Calculated properties

compound	symmetry	system	method	remark	result
α-aluminum(III) oxide	-	Os substitutional on Al, total spin moment of 1 μB in the 0 charge state and 0 μB in the -1 charge state	DD-r²SCAN	such values missed their lab check	vertical luminescence energy for conduction-band electron capture, initial defect charge 0 2.99 eV; vertical defect-to-conduction-band transition energy, initial charge -1 5.33 eV; E_em for hole capture at q = -1 (vertical, if radiative) 4.82 eV; vertical hole photoionization energy of the defect in charge state 0 7.16 eV
monoclinic gallium sesquioxide	-	N at an interstitial site, total spin moment of 1 μB in the +4 charge state and 0 μB in the +3 charge state	hybrid DFT (HSE06)	the same atoms are lower as another defect; such energies were too low in their lab check	vertical luminescence energy for conduction-band electron capture, initial defect charge +4 1.72 eV
monoclinic hafnium(IV) oxide	#14	W substitutional on Hf, total spin moment of 2 μB in the 0 charge state and 3 μB in the -1 charge state	hybrid DFT (HSE06)	the host also self-traps holes; such energies were too low in their lab check	E_em for hole capture at q = -1 (vertical, if radiative) 3.52 eV
wurtzite AlN	P63mc	vacancy of Al, net spin 2 μB at charge +1 and 3 μB at charge 0	hybrid DFT (HSE06)	may be a broken-symmetry spin state; such energies were too low in their lab check	vertical luminescence energy for conduction-band electron capture, initial defect charge +1 4.14 eV; vertical defect-to-conduction-band transition energy, initial charge 0 5.04 eV; E_em for hole capture at q = 0 (vertical, if radiative) 0.56 eV; vertical hole photoionization energy of the defect in charge state +1 1.45 eV
wurtzite gallium mononitride	-	pair made of a B substitutional on Ga and a vacancy on the Ga sublattice, total spin moment of 2 μB in the -1 charge state and 1 μB in the -2 charge state	DD-r²SCAN	such values missed their lab check	vertical luminescence energy for conduction-band electron capture, initial defect charge -1 0.90 eV; vertical defect-to-conduction-band transition energy, initial charge -2 2.15 eV; E_em for hole capture at q = -2 (vertical, if radiative) 1.54 eV; vertical hole photoionization energy of the defect in charge state -1 2.79 eV
beta-trisilicon tetranitride	#176	Bi substitutional on Si, total spin moment of 1 μB in the -2 charge state and 0 μB in the -3 charge state	DD-r²SCAN	it has rearranged away from the named sites; such values missed their lab check	vertical luminescence energy for conduction-band electron capture, initial defect charge -2 0.18 eV; vertical defect-to-conduction-band transition energy, initial charge -3 2.63 eV; E_em for hole capture at q = -3 (vertical, if radiative) 4.32 eV; vertical hole photoionization energy of the defect in charge state -2 6.77 eV
monoclinic zirconium(IV) oxide	#14	vacancy on the Zr sublattice, total spin moment of 1 μB in the -3 charge state and 0 μB in the -4 charge state	hybrid DFT (HSE06)	one charge is never the lowest (negative U); the host also self-traps holes; such energies were too low in their lab check	E_em for hole capture at q = -4 (vertical, if radiative) 0.47 eV; vertical hole photoionization energy of the defect in charge state -3 3.46 eV
InGaZnO₄ (indium gallium zinc oxide)	#10	pair made of a vacancy on the Zn sublattice and H at an interstitial site, ordered cations, spin moment of 1 μB in the +2 charge state and 0 μB in the +1 charge state	hybrid DFT (HSE06)	such energies were too low in their lab check	vertical luminescence energy for conduction-band electron capture, initial defect charge +2 1.57 eV; vertical hole photoionization energy of the defect in charge state +2 1.45 eV
alpha-quartz silicon(IV) oxide	#154	Zn substitutional on Si, total spin moment of 1 μB in the -1 charge state and 0 μB in the -2 charge state	DFT (r2SCAN)	such energies were too low in their lab check	vertical luminescence energy for conduction-band electron capture, initial defect charge -1 2.96 eV; vertical defect-to-conduction-band transition energy, initial charge -2 4.57 eV; E_em for hole capture at q = -2 (vertical, if radiative) 2.03 eV; vertical hole photoionization energy of the defect in charge state -1 3.65 eV
diamond cubic Si	Fd-3m	Sb on Si's site next to interstitial H, net spin 0 μB at charge +2 and 1 μB at charge +1	DD-r²SCAN	one charge is never the lowest (negative U); the pair isn't bound at some charges; such values missed their lab check	vertical luminescence energy for conduction-band electron capture, initial defect charge +2 0.51 eV; vertical defect-to-conduction-band transition energy, initial charge +1 0.63 eV; E_em for hole capture at q = +1 (vertical, if radiative) 0.51 eV; vertical hole photoionization energy of the defect in charge state +2 0.64 eV
4H-carborundum	#186	Rh substitutional on Si, at a hexagonal (h) Si lattice site, total spin moment 0 μB in the +1 charge state and 1 μB in the 0 charge state	HISS	such values missed their lab check	vertical luminescence energy for conduction-band electron capture, initial defect charge +1 1.55 eV; vertical defect-to-conduction-band transition energy, initial charge 0 2.28 eV; E_em for hole capture at q = 0 (vertical, if radiative) 1.40 eV; vertical hole photoionization energy of the defect in charge state +1 2.13 eV
bixbyite diindium trioxide	-	pair made of a vacancy on the O sublattice and a vacancy on the O sublattice, net spin moment: 1 μB for charge +3, 0 μB for charge +2, metastable defect configuration for charge +3	HISS	one charge is never the lowest (negative U); the pair isn't bound at some charges; the host also self-traps holes; such values missed their lab check	E_em for hole capture at q = +2 (vertical, if radiative) 1.03 eV; vertical hole photoionization energy of the defect in charge state +3 2.59 eV